crystal & space group & method & calculated VBM–CBM gap [eV] \\
\hline
CuPt & P2$_1$3, no. 198 & DFT (r2SCAN) & 0.00 \\